gas-phase insertion reaction of SiCl₂ with RhCl₃ giving Rh(SiCl₃)Cl₂ by CCSD(T)//ωB97X-D3(BJ) (remark: the same calculation in ωB97M-V missed its lab check on transition metals' reaction enthalpies; a ground state's spin is unsure) → reaction enthalpy at 298 K -319.6 kJ/mol
gas-phase reaction Ti(CH3)Cl3 → TiCl3 + CH3 by RPBE//PBE0-D3(BJ) → reaction enthalpy at 298 K 215.5 kJ/mol
gas-phase reaction TaH3Cp2 → TaHCp2 + H2 by ωB97M-V//PBE0-D3(BJ) (remark: not checked against measurements) → reaction enthalpy at 298 K 125.1 kJ/mol
gas-phase reaction MoF6 + C6H5OH → Mo(OC6H5)F5 + HF, second reactant: a molecular model of a phenolic hydroxyl; surface modeled: an oxidised carbon mask, or a resist by r²SCAN-D4//ωB97X-D3(BJ) (remark: not checked against measurements) → reaction enthalpy at 298 K -22.0 kJ/mol
the gas-phase reaction TaCl5 + H2O → TaCl4(OH) + HCl by r²SCAN-D4//PBE0-D3(BJ) (remark: not checked against measurements) → reaction enthalpy at 298 K -7.8 kJ/mol
gas-phase reaction SiH2F2 → SiHF + HF by PBE0-D3(BJ) (remark: not checked against measurements) → reaction enthalpy at 298 K 340.0 kJ/mol, reaction entropy at 298 K and 1 bar 150 J/(mol K)
gas-phase reaction AlH2(CH3CH(CH3)O) → AlH3 + CH3C(CH3)O by r²SCAN-D4//PBE0-D3(BJ) (remark: the same calculation in ωB97M-V missed its lab check) → reaction enthalpy at 298 K 188.0 kJ/mol
bimolecular gas-phase exchange RhCl(PF₃)₂ + BH₃ → RhH(PF₃)₂ + BH₂Cl by CCSD(T)//ωB97X-D3(BJ) (remark: not checked against measurements) → reaction enthalpy at 298 K 2.7 kJ/mol
gas-phase formation of W(SiCl₃)Cl₄ and HCl from WCl₅ and SiHCl₃ by silylation by CCSD(T)//ωB97X-D3(BJ) (remark: not checked against measurements; strong spin-orbit coupling is left out) → reaction enthalpy at 298 K 74.2 kJ/mol
gas-phase reaction PtF4 → PtF3 + F by r²SCAN-D4//PBE0-D3(BJ) (remark: not checked against measurements; spin-orbit coupling is treated only roughly) → reaction enthalpy at 298 K 337.5 kJ/mol
gas-phase reaction cyclo[C(O)CH2CHCHCHCHCHCH] → cyclo[C(O)CHCHCHCHCHCHCH] + H by ωB97M(2)//PBE0-D3(BJ) (remark: a species has a lower, rearranged form) → reaction enthalpy at 298 K 372.5 kJ/mol
gas-phase reaction AlH2F → AlH2 + F by RPBE//PBE0-D3(BJ) (remark: not checked against measurements) → reaction enthalpy at 298 K 629.6 kJ/mol
gas-phase reaction WOCl2 → WCl2 + O by ωB97M(2)//PBE0-D3(BJ) (remark: not checked against measurements; a ground state's spin is unsure) → reaction enthalpy at 298 K 755.0 kJ/mol
gas-phase protolytic ligand exchange between Zn(C₂H₅)₂ and HN(CH₃)₂ forming Zn(N(CH₃)₂)(C₂H₅) and C₂H₆ by CCSD(T)//ωB97X-D3(BJ) → reaction enthalpy at 298 K -44.2 kJ/mol
bimolecular gas-phase exchange ZrCl₄ + AlI₃ → ZrCl₃I + AlClI₂ by r²SCAN-D4//ωB97X-D3(BJ) (remark: not checked against measurements) → reaction enthalpy at 298 K 3.1 kJ/mol
the gas-phase reaction BH2Br → BBr + H2 by ωB97M-V//PBE0-D3(BJ) (remark: not checked against measurements) → reaction enthalpy at 298 K 275.2 kJ/mol
gas-phase reaction SiF2(CH3)2 → SiF2CH2 + CH4 by PBE0-D3(BJ) (remark: not checked against measurements) → reaction enthalpy at 298 K 289.3 kJ/mol, reaction entropy at 298 K and 1 bar 139 J/(mol K)
gas-phase reaction AlMe2(OiPr) + HF → AlMe2F + iPrOH by CCSD(T)//PBE0-D3(BJ) (remark: not checked against measurements) → reaction enthalpy at 298 K -49.2 kJ/mol
gas-phase reaction Co(MeCp)(chd) + H2 → CoH(chd) + MeCpH, chd: 1,3-cyclohexadiene by CCSD(T)//PBE0-D3(BJ) (remark: not checked against measurements; a large T1 diagnostic) → reaction enthalpy at 298 K 275.8 kJ/mol
the gas-phase protolysis AlF3 + H2O2 → Al(OOH)F2 + HF by r²SCAN-D4//ωB97X-D3(BJ) → reaction enthalpy at 298 K 21.9 kJ/mol
the gas-phase reaction CoCp2 + HF → CoCpF + CpH by PBE0-D3(BJ) (remark: not checked against measurements; a ground state's spin is unsure) → reaction enthalpy at 298 K 52.4 kJ/mol, reaction entropy at 298 K and 1 bar 55 J/(mol K)
gas-phase reaction Si(NHiPr)(NMe2)3 → SiH(NMe2)3 + HN=CMe2 by ωB97M-V//PBE0-D3(BJ) (remark: not checked against measurements) → reaction enthalpy at 298 K 152.1 kJ/mol, Gibbs energy of reaction at 298 K and 1 bar 95 kJ/mol, Gibbs energy of reaction at 500 K and 1 bar 55 kJ/mol, Gibbs energy of reaction at 700 K and 1 bar 16 kJ/mol
gas-phase reaction CH2CHI → CH2CH + I by rev-vdW-DF2//PBE0-D3(BJ) → reaction enthalpy at 298 K 271.6 kJ/mol
the gas-phase ligand exchange MoCl5 + SiH3N(CH3)2 → Mo(N(CH3)2)Cl4 + SiH3Cl by r²SCAN-D4//ωB97X-D3(BJ) (remark: not checked against measurements) → reaction enthalpy at 298 K -79.8 kJ/mol
gas-phase reaction Ga(Me-amd) + H2O → Ga(OH) + HMe-amd, Me-amd: N,N'-dimethylacetamidinato by PBE0-D3(BJ) (remark: not checked against measurements) → reaction enthalpy at 298 K -3.7 kJ/mol, reaction entropy at 298 K and 1 bar 7 J/(mol K)
gas-phase reaction cyclo[CH2CH2CH2CH2CHCH] → cyclo[CH2CH2CH2CHCHCH] + H by r²SCAN-D4//PBE0-D3(BJ) (remark: not checked against measurements) → reaction enthalpy at 298 K 320.7 kJ/mol
the gas-phase reaction SiMe3(OEt) + H2O → SiMe3(OH) + EtOH by CCSD(T)//PBE0-D3(BJ) (remark: not checked against measurements) → reaction enthalpy at 298 K 7.1 kJ/mol
gas-phase reaction WOCl2 → WOCl + Cl by ωB97M(2)//PBE0-D3(BJ) (remark: a ground state's spin is unsure) → reaction enthalpy at 298 K 449.3 kJ/mol
gas-phase ligand exchange NbH3Cp2 + SiH3N(CH3)2 → NbH2(N(CH3)2)Cp2 + SiH4 by PW6B95-D3(BJ)//ωB97X-D3(BJ) (remark: not checked against measurements) → reaction enthalpy at 298 K 69.9 kJ/mol
gas-phase reaction RuF5 + NH3 → RuF4(NH2) + HF by ωB97M-V//PBE0-D3(BJ) (remark: not checked against measurements) → reaction enthalpy at 298 K -91.5 kJ/mol, Gibbs energy of reaction at 298 K and 1 bar -86 kJ/mol, Gibbs energy of reaction at 500 K and 1 bar -83 kJ/mol, Gibbs energy of reaction at 700 K and 1 bar -81 kJ/mol
gas-phase reaction Mo(PF3)6 → Mo(PF3)5 + PF3 by PBE0-D3(BJ) (remark: the same calculation in ωB97M-V missed its lab check) → reaction enthalpy at 298 K 188.4 kJ/mol, reaction entropy at 298 K and 1 bar 210 J/(mol K)
gas-phase protolytic ligand exchange between WCl₆ and HN(CH₃)₂ forming W(N(CH₃)₂)Cl₅ and HCl by PW6B95-D3(BJ)//ωB97X-D3(BJ) (remark: the same calculation in ωB97M-V missed its lab check on transition metals' reaction enthalpies) → reaction enthalpy at 298 K -35.6 kJ/mol